DFT results

ordered TlI0.25Br0.75 in Im-3m, No. 229 | r2SCAN+rVV10 | formation energy -0.88 eV per atom
alpha-MoO3·H2O | HSE06 | calculated least direct gap 4.74 eV
VCrSi4 in P4/mmm | r²SCAN | density 4.94 g/cm³ | cohesive energy 4.80 eV/atom | states at Fermi level 0.319 per eV per atom
cubic caesium perchlorate | r²SCAN | formation energy -0.74 eV per atom; vs experiment: CsClO4 (orthorhombic, Pnma): formation enthalpy = -443 kJ/mol
ScKTe2 in R-3m, No. 166 | HSE06 | calculated band gap 1.61 eV
SiP2O7 (silicon diphosphate) in P21/c, No. 14 | r2SCAN, of the electrons alone, at long wavelengths | refractive index 1.705 | birefringence 0.018
anti-CdI2-type Ti2O in P-3m1, compare: structure | PBE | volume in PBE 12.31 Å³ per atom | formation energy in PBE -1.800 eV per atom
Zr2CeO6 in Pca21, No. 29 | PBEsol, for one domain at 0 K | size of the longitudinal piezoelectric coefficient d along c 0.2 pC/N
AlPbI5 in I-4, No. 82 | r2SCAN+rVV10 | electron effective mass 0.24 electron masses
Bi2GeTe4 in R3m, No. 160 | r2SCAN+rVV10 | magnetic moment 0.00 μB per atom
HgCsO in I4/mmm, No. 139 | r2SCAN+rVV10 | density 6.32 g/cm³ | energy above competing phases 79 meV/atom | cohesive energy 2.38 eV/atom
ordered Hf0.5Zr0.5F4 in P-4, No. 81 | r²SCAN | energy above competing phases 56 meV/atom
Th2NaN3 in Immm, No. 71 | HSE06 | calculated band gap 1.92 eV
SnF in R-3m | HSE06 with spin-orbit coupling | band gap by HSE06 with spin-orbit coupling 0.00 eV | topological band gap by HSE06 0.00 eV
HgSrF4 in I4/mcm, No. 140 | PBEsol | volume 15.4 Å³ per atom
Zn2Sr2I in P63/mmc, No. 194 | PBEsol | resistivity at 300 K of a square wire 8 nm wide 34.1 μΩ cm
KRbSe in P-62m, No. 189 | r2SCAN+rVV10 | density 3.12 g/cm³ | energy above competing phases 68 meV/atom | cohesive energy 2.72 eV/atom
Nb3Re in P4/mmm | PBEsol | magnetic moment 0.00 μB per atom
TcW4Ti2 in I4/mmm, No. 139 | r²SCAN | calculated band gap 0.00 eV
Rb3Cl2 in P-3m1 | PBE | density 2.28 g/cm³ | energy above competing phases 33 meV/atom | cohesive energy 2.59 eV/atom | states at Fermi level 0.19 per eV per atom
CrO3 in Cmcm | HSE06 | calculated band gap 2.42 eV; vs experiment: CrO3 (Ama2): optical gap = 2.0 eV (crystalline)
InRh2La2 in P4/mbm, No. 127 | r²SCAN | density 8.50 g/cm³ | energy above competing phases 37 meV/atom | cohesive energy 5.01 eV/atom | states at Fermi level 0.56 per eV per atom
TiZr2GeO8 in I-4, No. 82 | r²SCAN | volume 10.6 Å³ per atom
AuRbO2 in Cmcm, No. 63, temperature: 300 | Boltzmann equation in PET-MAD, on a structure that the potential relaxed and DFT didn't | share of the lattice thermal conductivity that is tunnelling between modes at 300 K by the Boltzmann equation in a learned potential 3 % | share of the heat-carrying phonons' scattering that is by four-phonon collisions at 300 K by the Boltzmann equation in a learned potential 14 % | free path beyond which half of the heat is carried at 300 K by the Boltzmann equation in a learned potential 9.5 nm